We ran r²SCAN on intermetallic ThCu2Sn2 (P4/nmm) and found that its elongation of the Wulff shape is 1.05, its flatness of the Wulff construction is 1, its proportion of the equilibrium particle surface occupied by the dominant facet type is 29 %, its mean specific surface energy of the Wulff polyhedron is 1.06 J/m2, its formation energy of a 5-nanometer particle is -0.200 eV atom⁻¹ and its sphericity Ψ of the equilibrium particle shape is 0.97.